Simulation summary

r2SCAN gives Nb2CN (space group R-3m, rhombohedral) a cell length a of 3.150 Å, a cell length c of 15.46 Å, a density ρ of 7.942 g/cm3 and a mean nearest-neighbor separation of 2.201 Å.